Simulation summary

[rSCAN] TiPt2S2Se4, ultrathin sheet (remark: doubtful): electron affinity χ = 5.06 eV
[DFT-PBEsol] B3 titanium carbide, (110) facet, 10.0 Å film: electron affinity χ = 3.40 eV
[HSE06@PBE] clinopyroxene magnesium metagermanate, (001) facet, 10.2 Å film: electron affinity χ = 3.28 eV
[optB88-vdW] hexagonal boron nitride (BN) [P-6m2], ultrathin sheet, 2 layers (remark: doubtful): electron affinity χ = 1.51 eV [lab value: BN (cubic, F-43m): electron affinity = -0.3 eV]
[PBE+D3(BJ)] tetragonal ordered Sn0.5Si0.5O2 [I41/amd], (110) facet, 4.6 Å film: electron affinity χ = 6.14 eV
[HSE06@PBE] monoclinic ordered W0.25Mo0.75S2 [Cm], ultrathin sheet, 1 layer: electron affinity χ = 3.80 eV
[DFT-PBE] 1T-hafnium diselenide [P-3m1], ultrathin sheet, 3 layers: electron affinity χ = 5.03 eV
[DFT (r2SCAN)] InAlPSb [P3m1], (11-20) surface, 6.5 Å film: electron affinity χ = 4.32 eV